Calculated properties

Electron transport in Ba3Ga4O9 [#2] was studied in HSE06 with spin–orbit coupling, where its Seebeck coefficient at 600 K (doping 1e+18 per cm³) equals -461 μV/K, its Seebeck coefficient at 600 K (doping 1e+19 per cm³) equals -267 μV/K and its Seebeck coefficient at 600 K (doping 1e+20 per cm³) equals -102 μV/K.